DFT results

r2SCAN predicts that the (In_Hf + C_O) complex in monoclinic hafnium oxide (P21/c, No. 14) (charge +3, on the O site with 3 Hf at 2.04 to 2.14 Å) has a Bader charge of O (one atom 2.9 Å from the defect's centre) of -1.33 e, a Bader charge of Hf (one atom 3.0 Å from the defect's centre) of 2.62 e, a Bader charge of O (one atom 3.2 Å from the defect's centre) of -1.29 e, a Bader charge of O (one atom 3.4 Å from the defect's centre) of -1.30 e, a Bader charge of O (one atom 3.5 Å from the defect's centre) of -1.37 e and a Bader charge of Hf (one atom 3.5 Å from the defect's centre) of 2.61 e.